Sc6AlN7 in R-3m, No. 166; PBEsol; formation energy -1.9 eV atom⁻¹
In4N3As in Pmm2, No. 25, silicon substituting for indium (next to 2 N), 1 of 16 replaced; r²SCAN; unit cell dimension a 3.709 Å; b 7.382 Å; c 5.209 Å; ⟨d⟩ from the doped site to its 2 NNs 1.803 Å; ΔV/V (per-atom volumes) -1.855 %
In3As2Sb in Cmc21, (110) surface, 13.0 Å film; r2SCAN+D3(BJ); surface energy 0.6 J/m2
ScRhNi4 in F-43m, No. 216, neutral scandium antisite on the rhodium site, supercell of 24 atoms; PBEsol; D(E) averaged from about 0.4 eV below to about 0.4 eV above EF 1.274 states/eV per atom; net magnetic moment of the simulation cell (spin only) 0.000 μB; largest single-site spin moment (m_max) 0.000 μB
MoPt3Cu2 in P4/mmm, No. 123, (110) slab, 11.7 Å thick layer; HSE06; computed band-gap energy 0.0 eV
La4Y4Sc in I4/mmm, No. 139, (001) slab, 5.1 Å thick layer; r2SCAN+SOC (remark: doubtful); D(E) averaged from about 0.2 eV below to about 0.2 eV above EF 1.952 states/eV per atom
Na2TlPS4 in I-42m, No. 121, (100) slab, 3.5 Å thick layer; HSE06; computed direct band gap 2.769 eV
Y2AgSe in Cmcm, No. 63, (110) slab, 3.9 Å thick layer; r²SCAN; D(E) averaged from about 0.2 eV below to about 0.2 eV above EF 1.071 states/eV per atom